ZnO by r²SCAN → O–Zn distance to the 3 nearest Zn neighbors 1.97 Å, k$_{stretch}$(O–Zn) for the 3 nearest Zn atoms 6.0 eV/Å², 4th shortest O–Zn interatomic distance 1.98 Å, spring constant along the line from oxygen to the 4th closest zinc atom 5.6 eV/Å²
ZnInGaO4 (R3m), ordered model, (1 Zn + 3 In)-coordinated O site by r²SCAN → distance between O and its nearest Zn neighbour 1.97 Å, k$_{stretch}$(O–Zn) for the nearest Zn 5.5 eV/Å², O–In distance to the 3 nearest In neighbors 2.19 Å, k$_{stretch}$(O–In) for the 3 nearest In atoms 4.4 eV/Å²